Simulation summary

Formula & Symmetry & Functional & Result \\
\hline
Ag3Au3Sn2 & #187 & r2SCAN & density of states within about 0.2 eV of the Fermi energy 0.257 states/eV per atom \\
Al3PAs2 & #156 & PBE & elastic modulus C13 35.85 GPa; elastic modulus C33 144.8 GPa; elastic modulus C44 37.20 GPa; Poisson's ratio (Hill) 0.255; empirically predicted hardness H_V 6.365 GPa; longitudinal sound speed in the polycrystalline material 6.329 km/s \\